Computed values

Calculations on SrCaNb<sub>2</sub>O<sub>6</sub> (Pmn2<sub>1</sub>, #31) with r2SCAN yield a net spin moment of 0.00 μB per atom.
Calculations on HgGa<sub>2</sub>Al<sub>2</sub> (R-3m, #166) with r2SCAN+rVV10 yield a net spin moment of 0.00 μB per atom.
Calculations on CsNaFe2Si2O8 (P21) with r2SCAN+U+rVV10 yield a net spin moment of 0.00 μB per atom.
With r2SCAN, we obtain for Sc2H2S (P63/mmc) a net spin moment of 0.00 μB per atom.
With r2SCAN, we obtain for CaBi3Ge3As5O24 (P3) a net spin moment of 0.00 μB per atom.
With r2SCAN+rVV10, we obtain for gamma-glycine (C<sub>2</sub>H<sub>5</sub>O<sub>2</sub>N) a net spin moment of 0.00 μB per atom.
Calculations on CoZn<sub>3</sub> (I4/mmm, #139) with r2SCAN yield a net spin moment of 0.26 μB per atom.
With r2SCAN, we obtain for YZn<sub>3</sub> (Pnma, #62) a net spin moment of 0.00 μB per atom.
With r2SCAN, we obtain for ThAl<sub>4</sub>C<sub>4</sub> (I4/m, #87) a net spin moment of 0.00 μB per atom.
With r2SCAN, we obtain for Nb<sub>2</sub>Ge (Fddd, #70) a net spin moment of 0.00 μB per atom.
Calculations on GaN (R3m) with r2SCAN yield a net spin moment of 0.00 μB per atom.
With r2SCAN, we obtain for calcium plumbate (P-62m, #189) a net spin moment of 0.00 μB per atom.